compound & symmetry & functional & 4d-projected local density of states at the Fermi level per eV per niobium atom & 3d-projected local density of states at the Fermi level per eV per vanadium atom & 4s-projected local density of states at the Fermi level per eV per gallium atom & 4p-projected local density of states at the Fermi level per eV per gallium atom \\
\hline
GaNbV4 & Cmmm, orthorhombic & r²SCAN & 0.44 & 1.05 & 0.043 & 0.16 \\